| crystal | symmetry | system | functional | result |
|---|---|---|---|---|
| Ga5AlAs6 | Pm, No. 6 | neutral Li_{i}, 24-atom cell, from the pure elements | PET-OMat-S (machine-learned potential) | formation enthalpy -0.25 eV |
| SnPtS2Se2 | P3m1, No. 156 | Bi_{Pt} (site 2 of 2), 25% Bi | r2SCAN+D3(BJ) | cell parameter a 3.712 angstrom; c lattice constant 23.38 angstrom; average of the 6 shortest interatomic distances from the doping site 2.761 angstrom; per-atom volume change ΔV/V_0 3.006 % |
| YNbO4 | P21, No. 4 | (100) surface plane, 10.2 Å film | DFT (PBE) | CBM depth below vacuum 4.17 eV |
| VC | P-6m2, No. 187 | (11-20) surface plane, 9.8 Å film | DFT (PBEsol) | magnetic moment 0.09 μ_B/atom |